low-density a-InGaZnO₄ model with ρ = 4.75 g·cm⁻³, Zn atom (bonded to 4 O at 1.95 to 2.03 Å), undefected host, quenched structure no. 3
functional: HSE06 on r²SCAN geometries
remark: such values missed their lab check; a learned potential made the glass
⁶⁷Zn quadrupolar coupling constant C_Q: 10.0 MHz